When Nb3GeS4O (P-6m2, no. 187) is calculated with LAK, the density of states within about 0.2 eV of the Fermi level is 0.321 states/eV per atom.

We ran PBE+D3(BJ) on BiSbS3 (P21/m) and found that its volume is 24.8 Å³/atom.

We ran SevenNet-l3i5 (machine-learned potential) on SnWO5 (I4mm, no. 107) and found that its volume is 19.3 Å³/atom.

We ran bond-order (force field) on Cd2SeTe (R3m, no. 160) (-1.2% biaxial strain in the (0001) plane) and found that its volume is 30.2 Å³/atom.

We ran PET-OMAD-S+D3(BJ) (machine-learned potential) on Ta3NbO10 (Pm) and found that its volume is 13.7 Å³/atom.

We ran r2SCAN on TlO4I (F-43m, no. 216) and found that its energy of formation is -0.08 eV/atom.

We ran r2SCAN on NaCl-type LiH (-3.6% biaxial strain in the (111) plane, other dimensions held) and found that its calculated smallest direct gap is 3.588 eV.

We ran PBEsol on HfNb4C2N3 (R3m, no. 160) (at 4 GPa) and found that its volume is 10.8 Å³/atom.

We ran WC on Fe3Co (Imm2) (remark: doubtful) and found that its density of states within about 0.2 eV of the Fermi level is 1.398 states/eV per atom and its mean Fermi velocity is 2.732 10⁵ m/s.

We ran WC on CuCoPtNi (Pmmm, no. 47) and found that its density of states within about 0.2 eV of the Fermi level is 1.346 states/eV per atom, its mean Fermi velocity is 2.334 10⁵ m/s, its spin polarisation near the Fermi level is -63.74 % and its largest spin moment on one atom is 1.799 μB.

When CdZnSSe (P3m1, no. 156) (+2.4% uniaxial strain along [0001]) is calculated with Stillinger-Weber (force field) (remark: without LO-TO splitting), the top optical phonon is 422 cm-1.

When a sheet of Nb2MoWS8 (+0.5% biaxial strain in its plane) is calculated with PBE, the mean distance to the nearest neighbour is 2.443 Å, the height between the outermost atoms is 3.151 Å, the shortest distance from W to its first shell of neighbours is 2.427 Å and the longest distance from W to its first shell of neighbours is 2.431 Å.

When WSnHfSe6 (P3m1, no. 156) is calculated with LDA (remark: doubtful: it includes the strain energy of another functional's geometry), the energy of formation is -0.58 eV/atom.

We ran PBE on a sheet of BiSbSe3 and found that its hole mass (harmonic mean over directions) is 0.995 m_e.

We ran PBEsol on Na2MgZnAs2 (P-4m2, no. 115) (-2% biaxial strain in the (001) plane) and found that its strain normal to the (001) plane is 1.108 %.

We ran WC on GaN (P63/mmc, no. 194) (remark: doubtful: it includes the strain energy of another functional's geometry) and found that its energy relative to the wurtzite structure is 575.9 meV/atom.